HSE03 predicts that PtNi2Cu3(010) in Cm (d_slab = 6.5 Å) has a density of states within about 0.2 eV of the Fermi energy of 0.268 states/eV per atom, a near-EF spin polarization of -1.65 % and a largest on-site spin moment of 1.093 μB.

DFT-PBEsol predicts that Mo4GaGeC2 in P-6m2 has a volume of 13.0 Å³/atom.

r2SCAN+D3(BJ) gives a vanadium-on-Ta substitution in TaPdCu4 in F-43m (on 1 of 4 sublattice sites) (remark: doubtful: the average over energy may be far from the value at the Fermi level itself, and can even change the other way) a density of states within about 0.4 eV of the Fermi energy of 0.492 states/eV per atom.

DFT-HSE06 gives Zr6Cu2PN in C2/m a calculated energy gap of 0.00 eV.

DFT-PBEsol gives CaMg4Pd2 in P4_2/mnm a density of states within about 0.4 eV of the Fermi energy of 0.427 states/eV per atom.

DFT-HSE06 gives Ba3Sr in P-6m2 a density of states within about 0.4 eV of the Fermi energy of 1.475 states/eV per atom.

DFT-HSE06 gives a neutral S-on-P antisite in RbPS3 in Immm (40-atom cell) an average outward breathing displacement of the defect's nearest neighbours of 0.090 Å and a maximum host-atom displacement of 0.369 Å.

DFT-PBEsol predicts that a neutral Se-on-Au antisite defect in KNaAu2Se2 in Amm2 (24-atom supercell, elemental reference states) has an E_form of 0.76 eV.

In the lab, MgSiO3 (enstatite, Pbca) shows a formation enthalpy of -1548.9 kJ/mol (298 K). DFT-r2SCAN gives MgSiO3 post-perovskite in Cmcm a formation enthalpy of -2.82 eV atom⁻¹.

DFT-HSE06 predicts that Sn5Ge7 in Cm has a formation enthalpy of 0.06 eV atom⁻¹.

DFT-PBEsol gives PdSnTeSe3 in P21 (remark: doubtful: the cell and its end members may not have kept one structure) a ΔE_mix vs. P21/c PdSnSe4 and P21/c PdSnTe4 of -3.240 meV/atom.

r2SCAN+rVV10 predicts that a neutral Mn-on-Pd antisite defect (next to 4 Mn and 8 Pd) in MnPd6Al in P4/mmm (calculated in a cell of 32 atoms) has a density of states within about 0.4 eV of the Fermi energy of 0.650 states/eV per atom, a near-EF spin polarization of 1.81 %, a total spin moment ms of the cell of 22.75 μB and a largest on-site spin moment of 4.212 μB.